Q: What does HSE06 ΔSCF on r²SCAN+rVV10 geometries give for a surface Hf atom (bonded to 6 O, and to O of the adsorbate; 1.9 Å below the adsorbate-free surface's top heavy atom) beside intact adsorbed N2O on hydroxylated (-111) face of monoclinic-phase HfO2 bearing 2.3 terminal and 2.3 bridging OH groups per square nanometer (coverage 0.76 per nm²) (remark: its lab check passed, but had no case like this; its calibration, in a metal, may not carry over; less sure for a transition metal in a compound)?
A: The Hf 4f7/2 BE (vs. E_vac of the adsorbate-free surface, one-point calibration to experiment) is 21.53 eV.